Task: estimate the DFT (PBEsol) result for Al₆AuPd₅(001) (P2/m) (6.5-Å-thick slab).
Answer: DOS near EF (about ±0.2 eV) 0.444 states/eV per atom

Task: estimate the HSE12s result for Mg₂B(010) (C2/m) (9.4-Å-thick slab) (remark: doubtful).
Answer: DOS near EF (about ±0.2 eV) 0.296 states/eV per atom

Q: What does vdW-DF-cx give for Zr2NbBi (P4/mmm)?
A: The DOS near EF (about ±0.2 eV) is 0.661 states/eV per atom and the mean Fermi velocity ⟨vF⟩ is 4.061 10⁵ m/s.

Q: What does optB88-vdW give for SnInAg(112̄0) (R3m) (6.7-Å-thick slab) (remark: doubtful)?
A: The DOS near EF (about ±0.2 eV) is 0.273 states/eV per atom.

Task: estimate the rMS-RPBEl result for a (100) slab of SnIrCa (ca. 11 Å thick, in the ordered crystal's own setting, outermost Ca sites occupied by Mg).
Answer: DOS near EF (about ±0.2 eV) 0.611 states/eV per atom

Task: estimate the DFT (PBEsol) result for the (101) surface of SrCa2Au3 (P4/mmm) (6.9 Å film).
Answer: DOS near EF (about ±0.2 eV) 0.539 states/eV per atom

Task: estimate the WC result for Ni₃PdPt₂(112̄0) (P3m1) (4.0-Å-thick slab).
Answer: DOS near EF (about ±0.2 eV) 1.737 states/eV per atom, degree of spin polarisation around EF -71.40 % and largest local spin magnetic moment μ_spin 0.979 Bohr magnetons

Q: What does rMGGAC give for LaAuSi (P-6m2)?
A: The DOS near EF (about ±0.2 eV) is 0.595 states/eV per atom and the mean Fermi velocity ⟨vF⟩ is 3.017 10⁵ m/s.

Q: What does r2SCAN+rVV10 give for ZnV₂N (P6₃/mmc)?
A: The DOS near EF (about ±0.2 eV) is 0.654 states/eV per atom.

Task: estimate the DFT (PBEsol) result for the (010) surface of Hf3Rh2CuGaAl2 (Amm2) (6.2 Å film) (remark: doubtful).
Answer: DOS near EF (about ±0.2 eV) 0.857 states/eV per atom

Task: estimate the DFT (PBEsol) result for Mo₂WV₂(0001) (R3̄m) (4.4-Å-thick slab).
Answer: DOS near EF (about ±0.2 eV) 1.138 states/eV per atom

Task: estimate the DFT (PBEsol) result for ordered MoP₁.₅As₀.₅(010) (Cm) (4.7-Å-thick slab).
Answer: DOS near EF (about ±0.2 eV) 0.652 states/eV per atom

Task: estimate the DFT-LDA result for the (010) surface of BaAgF6 (C2/m) (11.5 Å film).
Answer: DOS near EF (about ±0.2 eV) 0.494 states/eV per atom

Task: estimate the r2SCAN meta-GGA result for a (101) slab of Al₅Ni₂Co₃ (~11 Å thick ({510} of the parent cubic lattice)).
Answer: DOS near EF (about ±0.2 eV) 0.417 states/eV per atom, degree of spin polarisation around EF 2.19 % and largest local spin magnetic moment μ_spin 1.801 Bohr magnetons

Q: What does DFT (PBEsol) give for a (0001) slab of Cr₃N₂ (thickness of about 7 Å, with substitution of the outermost N by C)?
A: The DOS near EF (about ±0.2 eV) is 1.015 states/eV per atom.

Q: What does DFT (PBEsol) give for the (110) surface of Ni3Ga2Al (P4/mmm) (8.1 Å film)?
A: The DOS near EF (about ±0.2 eV) is 0.508 states/eV per atom.